We ran PBE0-D3(BJ)//ωB97X-D3(BJ) on dissociative electron capture by gaseous CHF2OCH3 to form the CHF2O⁻ anion and neutral CH3 (parent molecule: difluoromethyl methyl ether) (remark: not checked against measurements) and found that its thermochemical threshold energy at 0 K is 0.19 eV.